DFT results

Compound & Space group & Case & Functional & Remark & net magnetic moment μ [μB/atom] \\
\hline
FeGa$_3$Mn$_2$ & No. 123 & - & TPSS & doubtful & 0.47 \\
BaFeLaO$_4$ & No. 107 & - & MS-PBEl & - & 0.65 \\
CoGaO$_6$Sr & No. 163 & - & GGA-PBEsol & doubtful: two programs disagree under PBEsol & 0.44 \\
C$_2$Fe$_2$Sm & No. 139 & - & WC & - & 1.07 \\
Sc2MnNiO6 & P21/c & - & HSE06 & - & 0.50 \\
Fe$_3$Pd$_5$Pt$_2$ & No. 123 & using the Fe$_3$Pt$_2$Ni$_5$ cell parameters & GGA-PBEsol & - & 0.94 \\
BaCrO$_8$S$_2$ & No. 148 & - & GGA-PBEsol & - & 0.33 \\
rhenium hexachloride & No. 162 & under biaxial strain of -2% in the (0001) plane & TASK & - & 0.14 \\